With DFT (PBEsol), we obtain for Cd₆Zn₃BeS₂Te₈ (space group P1) an average electron effective mass of 0.09 m_e.